Calculations on an O atom (bonded to 3 Ga; 3.10 Å from the defect) at an O vacancy (charge +2; the missing O was bonded to 2 Ga and 2 Zn; nearest metals Ga at 2.1 Å, Ga at 2.3 Å, Zn at 2.4 Å, Zn at 2.7 Å and Ga at 3.6 Å) in a-GaZnO (Ga:Zn = 2:1) with r2SCAN (remark: such values missed their lab check; a learned potential made the glass; the sign means little, as η is near 1) yield a quadrupole coupling C_Q of ¹⁷O of 4.01 MHz and a field-gradient asymmetry η of 0.92.

With binary-encounter-Bethe (BEB) theory on G0W0 levels//ωB97X-D3(BJ), we obtain for gaseous InHFCl (name: chlorofluorohydridoindium) (remark: not checked against measurements) an electron energy at the peak of the ionization cross section of 86 eV.